Calculated properties

1. SiO₂/GaN(11̄00) interface, O vacancy (charge +2; 1.4 Å into the amorphous SiO2 from the interface; nearest its centre are Si at 2.2 Å, O at 2.3 Å and O at 2.3 Å) in a stack: PBEsol on HSE06 geometries (remark: atoms' shifts narrowly missed their lab check; one small model of the interface) initial-state Si 2p BE with the defect minus that without it, for one atom 2.8 Å from the defect center 0.93 eV, initial-state N 1s BE with the defect minus that without it, for one atom 2.9 Å from the defect center 0.92 eV, initial-state O 1s BE shift due to the defect for the atom with the lower of 2 distinct values 3.0 Å from its center 0.80 eV, defect-induced O 1s core-level binding energy shift (initial-state approximation, single atom at 3.0 Å from the defect centre, higher-valued of 2 groups there) 1.49 eV, initial-state Ga 2p BE with the defect minus that without it, for one atom 3.0 Å from the defect center 1.02 eV, initial-state Ga 2p BE with the defect minus that without it, for one atom 3.3 Å from the defect center 0.89 eV
2. SiO2 on 4H-SiC(11-20), Si vacancy (charge +2; 6.8 Å into the 4H-SiC from the interface; nearest its centre are C at 0.5 Å, C at 1.6 Å and C at 1.6 Å) in a stack: PBEsol on HSE06 geometries (remark: atoms' shifts narrowly missed their lab check; one small model of the interface; atoms move off their sites) average initial-state Si 2p BE shift due to the defect for the 2 atoms in the higher-valued of 2 groups 3.1 Å from its center 1.23 eV, initial-state C 1s BE with the defect minus that without it, for one atom 3.1 Å from the defect center 0.92 eV, initial-state Si 2p BE with the defect minus that without it, for one atom 3.2 Å from the defect center 1.20 eV